Computed values

r2SCAN meta-GGA gives a freestanding 1.24 nm (010) film of TiSi2 [Fddd, no. 70] (with a the shortest axis and c the longest, 18 atomic layers, both faces Si-terminated and cut 0.72 Å above the next Ti layer, 300 K, current along [100], by projection on atomic spheres) a layer-resolved ballistic conductance fraction (layer 13 from the top, Si plane) of 1.2 %, a layer-resolved ballistic conductance fraction (layer 14 from the top, Ti plane) of 12.0 %, a layer-resolved ballistic conductance fraction (layer 15 from the top, Si plane) of 1.3 %, a layer-resolved ballistic conductance fraction (layer 16 from the top, Si plane) of 1.7 %, a layer-resolved ballistic conductance fraction (layer 17 from the top, Ti plane) of 16.3 % and a layer-resolved ballistic conductance fraction (layer 18 from the top, Si plane) of 2.4 %.